Computed values

With DFT-PBE, we obtain for Si3CO8 in C2, #5 (remark: doubtful: it includes the strain energy of another functional's geometry) a formation energy referenced to the P41212 phases of SiO2 and CO2 of 37.60 meV atom⁻¹.